First-principles data

| compound | space group | case | method | result |
|---|---|---|---|---|
| YGa2Al2 | I4/mmm | - | r2SCAN meta-GGA | ω_max(Γ) without LO-TO splitting 302 cm⁻¹; wavenumber of the softest optical phonon 91 cm⁻¹; frequency of Y vibrating in phase with its periodic images 112 cm⁻¹ |
| Hg3CdTe4 | P-43m | - | G0W0@HSE06 with spin-orbit coupling | signed inversion gap at the G0W0 level (negative when bands are inverted) 0.16 eV; energy margin of the topological classification (G0W0) 0.16 eV |
| Tl2MgNiAl14F48 | R3m | (01-12) surface | r2SCAN meta-GGA | specific surface energy 0.8 J/m2 |
| (2-1-12)-oriented Ta9WGa6C2 surface | P312 | - | r2SCAN meta-GGA | specific surface energy 2.5 J/m2 |
| Sb6Te13 | P-3m1 | element: Te | r2SCAN, with a core hole | site-averaged tellurium 3d5/2 XPS binding energy calculated with a core hole 572.32 eV; maximum Te 3d5/2 BE difference between sites 2.15 eV |
| Ti2AlGe3 | Amm2 | - | r2SCAN meta-GGA | theoretical density 5.96 g/cm3; signed distance to the hull of all other phases (positive above) -7 meV/atom; E_coh 4.57 eV per atom; electronic density of states at the Fermi level N(EF) 0.30 per eV per atom |
| CrTaO4 | P2/m | - | r2SCAN+U | maximum atomic magnetic moment μ_max 2.45 Bohr magnetons; μ_0M_s 0.00 T; energy advantage of parallel spin alignment over the best alternative arrangement -4.1 meV per magnetic atom |
| (010)-oriented NbO2 surface | P21/c | - | r2SCAN+rVV10 | work function 4.7 eV |